First-principles data

Within r²SCAN+rVV10, SrIn2P2 (space group P6_3/mmc, No. 194) (at 600 K) is found to have a frequency below which heat is carried in 100 nm grains (50%) of 63 cm-1 and a frequency below which heat is carried in 100 nm grains (90%) of 126 cm-1.